r2SCAN+rVV10 run on AuCuCs₂Br₂Cl₄ [No. 139] finished: splitting of the top two valence bands = 0.65 eV
r2SCAN+rVV10 run on Sn₆PTe₃S₂ [No. 12] finished: volume-normalized absorption cross section of a small nanosphere in water (400–700 nm) = 8.7 μm²/μm³, volume-normalized absorption cross section of a small nanosphere in water (700–1350 nm) = 1.8 μm²/μm³